Calculated properties

At the B2GP-PLYP-D3(BJ)//ωB97X-D3(BJ) level, the gas-phase dissociative electron attachment e⁻ + RuF2(CO)4 → RuF(CO)4⁻ + F (remark: not checked against measurements) shows a thermochemical threshold energy at 0 K of 0.88 eV.

According to HSE06+rVV10 on r2SCAN+rVV10 geometries, Ru (single atom) / free-standing pristine 1L GaSe (remark: the same calculation in r2SCAN+rVV10 missed its lab check) has a binding energy (at its deepest site, against the free atom, positive if bound) of 4.88 eV and an energy relative to the free atom (at the transition state for passing through) of -1.15 eV.

According to RPBE, phosphorus at the (11$\bar{2}$2)[1$\bar{1}$00] symmetric tilt grain boundary in hcp ruthenium (one solute atom per 0.95 nm²) (remark: only its sign in r2SCAN was checked against measurements) has a Rice-Wang change in the work of separation per solute atom (negative if embrittling) (solute left where the cleavage finds it) of -2.05 eV.

According to LDA, rutile TiO$_{2}$ with 4 Ti replaced by Ta, plus 1 Ti vacancy, per 16 formula units (lowest arrangement found, stress-free, space group F222, the ideal rutile cell's axes a ≤ b, single domain at 0 K and fixed strain) (remark: the same calculation in r2SCAN+rVV10 missed its lab check; the rutile cell can't hold a distortion that may lower it; functionals disagree on whether it's polar; undoped rutile TiO2 comes out much too soft) has a mean static permittivity of 184, a static permittivity along a of 197, a static permittivity along b of 197 and a static permittivity along c of 159.